Calculated properties

GGA-PBE gives α-quartz O2Si (remark: doubtful: it includes the strain energy of another functional's geometry) an energy relative to the Ima2 structure of 4.96 meV/atom.